First-principles data

barium cerium oxide Ba6CeO8 in #225
functional: Boltzmann equation in the hybrid HSE06
wave-like tunneling fraction of κL at 300 K from the Boltzmann transport equation with HSE06: 23.45 %
ratio of κL along the most conductive direction to that along the least conductive at 300 K (Boltzmann transport, HSE06): 1.00
lattice contribution to the thermal conductivity at 300 K, minimized over direction (Boltzmann equation, HSE06 hybrid functional): 1.60 W/mK
HSE06 average phonon linewidth-to-frequency ratio at 300 K: 7.4 %
average lattice thermal conductivity at 300 K (HSE06): 1.6 W/mK